Computed values

monocation [InBr2(H2O)4]⁺ in water solution, singlet octahedral complex / ωB97M-V/SMD//B3LYP-D4 with no outer waters / Wiberg bond order of the In–Br bond: 0.76 / lowest In–H2O bond order (Wiberg): 0.26 / maximum indium–water bond order (Wiberg): 0.27